Simulation summary

r²SCAN+D3(BJ) gives OF2 (I41/amd) (at 0.5 GPa) a min. optical phonon freq. at Γ (imag. as negative) of 16.96 1/cm. PBEsol gives α-ditantalum carbide (P-3m1, No. 164) (+1.6% (11-20) biaxial strain) a min. optical phonon freq. at Γ (imag. as negative) of 116.5 1/cm. HISS predicts that ordered AuIn0.5Al0.5SSe (P1, No. 1) has a min. optical phonon freq. at Γ (imag. as negative) of 40.16 1/cm. GFN1-xTB (tight binding) gives Ti6O (P-31m, No. 162) (+1% (11-20) biaxial strain) a min. optical phonon freq. at Γ (imag. as negative) of 154.3 1/cm. HSE06 gives Mo2TiSi3 (Amm2) (+0.75% uniaxial strain along [010]) a min. optical phonon freq. at Γ (imag. as negative) of 120.9 1/cm. PBEsol predicts that Ga2AlP2As (Imm2) (+2% biaxial strain in the (010) plane) has a min. optical phonon freq. at Γ (imag. as negative) of 95.28 1/cm, a relative permittivity εr (electronic contribution, averaged over directions) of 10.75, a mean phonon thermal conductivity κph at a temperature of 300 K of 32.30 W m⁻¹ K⁻¹, a directionally averaged lattice thermal conductivity at 300 K without isotope scattering of 32.97 W m⁻¹ K⁻¹ and an orientationally averaged refractive index in the long-wavelength limit of 3.279. PBEsol predicts that ScLiTe2 (P-3m1, No. 164) has a min. optical phonon freq. at Γ (imag. as negative) of 96.82 1/cm. PBEsol gives Zn3IrTi4 (P4/mmm, No. 123) a min. optical phonon freq. at Γ (imag. as negative) of 27.76 1/cm. r2SCAN gives rhombohedral alite (C3S) (uniaxial strain ε = +1% along [0001]) a min. optical phonon freq. at Γ (imag. as negative) of 71.18 1/cm, a relative permittivity εr (electronic contribution, averaged over directions) of 3.033, an orientationally averaged refractive index in the long-wavelength limit of 1.741 and a ne − no of 0.003. Measurements on unstrained Ca3SiO5 (hatrurite, R3m) find a refractive index of 1.723 (at 589 nm, in the basal plane) and a size of the birefringence of 0.006 (at 589 nm, approximate value, natural mineral). PBEsol predicts that Ga6CdZn2W3 (Fmmm, No. 69) has a min. optical phonon freq. at Γ (imag. as negative) of 55.76 1/cm. r²SCAN+D3(BJ) predicts that Li3PSe4 (lithium tetraselenophosphate) (I-42m, No. 121) has a min. optical phonon freq. at Γ (imag. as negative) of 54.51 1/cm, a relative permittivity εr (electronic contribution, averaged over directions) of 4.747, an orientationally averaged refractive index in the long-wavelength limit of 2.179 and a ne − no of 0.081. PET-OMAD-S (machine-learned potential) predicts that ordered InP0.8Sb0.2 (I-4m2, No. 119) (-1% (001) biaxial strain) has a min. optical phonon freq. at Γ (imag. as negative) of 37.99 1/cm.